the reaction CH3C* → CH2C* + H* on Al/Rh-terminated RhAl(110)
functional: harmonic transition-state theory on optB88-vdW//rev-vdW-DF2
remark: the same calculation in rev-vdW-DF2 missed its lab check on barriers
log₁₀ of the forward rate constant kf (s⁻¹) at 200 °C: 6.1
log₁₀ of the forward rate constant kf (s⁻¹) at 300 °C: 7.1
log₁₀ of the forward rate constant kf (s⁻¹) at 400 °C: 7.8
base-10 logarithm of the per-site reverse rate constant in s⁻¹ at 300 °C and unit coverages: 6.9

the reaction SiH2* → SiH* + H* on Si-terminated tetragonal WSi2(112)
functional: harmonic transition-state theory on r2SCAN+rVV10//rev-vdW-DF2
remark: the same calculation in rev-vdW-DF2 missed its lab check on barriers; the barrier may be too low, as DFT didn't follow the whole path
log₁₀ of the forward rate constant kf (s⁻¹) at 200 °C: 6.3
log₁₀ of the forward rate constant kf (s⁻¹) at 300 °C: 7.4
log₁₀ of the forward rate constant kf (s⁻¹) at 400 °C: 8.2
base-10 logarithm of the per-site reverse rate constant in s⁻¹ at 300 °C and unit coverages: 5.3